DFT results

According to r2SCAN+rVV10, EuLaI4 in C2/c (300 K) has a lattice thermal conductivity of 0.73 W/(m K), an isotopically pure lattice thermal conductivity of 0.73 W/(m K), a lattice thermal conductivity in 100 nm grains of 0.61 W/(m K), a lattice thermal diffusivity of 0.68 mm²/s, an isochoric heat capacity of 1.07 MJ/(m³ K) and a heat capacity weighted anharmonic linewidth percent of frequency of 2.9.

At the r2SCAN level, V2Sr3O3S4 in P6_3 (300 K) shows a cubic forces at classical thermal displacements percent of harmonic of 17, a four phonon percent of heat carrying phonons scattering of 11 and a tunnelling percent of conductivity of 17.